At the r2SCAN+rVV10 level, a single Sn adatom on bare β-Mo2N(001) (remark: this method missed its lab check on barriers; the slab's magnetism may be an artefact) shows a minimum activation energy for surface diffusion by hopping of 1.105 eV.
According to RPBE, a Mg adatom on Al(110) (remark: the same calculation in r2SCAN+rVV10 missed its lab check on barriers) has a minimum activation energy for surface diffusion by hopping of 0.300 eV, a hopping diffusion barrier E_hop along the next-easiest direction after the easiest of 0.613 eV and an E_exch, barrier for swapping with a top-layer atom of 0.260 eV.
According to RPBE, a single P adatom on Rh(111) (remark: the same calculation in r2SCAN+rVV10 missed its lab check on barriers) has a minimum activation energy for surface diffusion by hopping of 0.431 eV.
At the GGA-PBEsol level, an adsorbed Mn monomer on Au(111) stretched biaxially by 3% (remark: not checked against measurements) shows a minimum activation energy for surface diffusion by hopping of 0.080 eV and an E_exch, barrier for swapping with a top-layer atom of 0.394 eV.
According to r2SCAN+rVV10, a single Y adatom on the bare Ti termination of TiN(111) (remark: this method missed its lab check on barriers; the program warned about an electronic state; the slab's magnetism may be an artefact) has a minimum activation energy for surface diffusion by hopping of 0.076 eV.
According to r2SCAN+rVV10, one Na atom adsorbed on θ-TaN(0001) with NH occupying every site of the next N layer (remark: this method missed its lab check on barriers; the program warned about an electronic state; the slab's magnetism may be an artefact; an idealized termination) has a minimum activation energy for surface diffusion by hopping of 0.330 eV.
According to r2SCAN+rVV10, an adsorbed Ni monomer on Ru(0001) stretched biaxially by 1.5% (remark: not checked against measurements) has a minimum activation energy for surface diffusion by hopping of 0.305 eV.
According to RPBE, a single Mn adatom on Ir(111) with both in-plane lattice constants reduced by 3% (remark: not checked against measurements) has a minimum activation energy for surface diffusion by hopping of 0.145 eV.
At the RPBE level, a P adatom on W(110) (remark: the same calculation in r2SCAN+rVV10 missed its lab check on barriers) shows a minimum activation energy for surface diffusion by hopping of 0.812 eV.
At the r2SCAN+rVV10 level, a single Pb atom adsorbed on the Cl-passivated Si(100)-2×1 surface with one Cl per dimer atom (remark: this method missed its lab check on barriers; the adatom is metastable, as it's lower once it enters or rearranges the surface; may depend on the cell and k-mesh) shows a minimum activation energy for surface diffusion by hopping of 0.870 eV.
At the RPBE level, a Pd adatom on Pt(111) (remark: the same calculation in r2SCAN+rVV10 missed its lab check on barriers) shows a minimum activation energy for surface diffusion by hopping of 0.210 eV.
According to GGA-PBEsol, Os on 1L 1T-HfS2 (one adsorbed atom) (remark: the same calculation in r2SCAN+rVV10 missed its lab check on barriers; assumes that the spin changes freely along the path) has a minimum activation energy for surface diffusion by hopping of 0.625 eV.
According to GGA-PBEsol, a Cu adatom on Os(0001) (remark: the same calculation in r2SCAN+rVV10 missed its lab check on barriers) has a minimum activation energy for surface diffusion by hopping of 0.166 eV.
According to GGA-PBEsol, Ga adatom on clean anatase-TiO2(101), single-adatom limit (remark: the same calculation in r2SCAN+rVV10 missed its lab check on barriers) has a minimum activation energy for surface diffusion by hopping of 0.400 eV.
At the r2SCAN+rVV10 level, a Cl adatom on Ta(100) (remark: this method missed its lab check on barriers) shows a minimum activation energy for surface diffusion by hopping of 0.221 eV.
According to RPBE, a single Y adatom on Cu(100) (remark: the same calculation in r2SCAN+rVV10 missed its lab check on barriers) has a minimum activation energy for surface diffusion by hopping of 0.269 eV.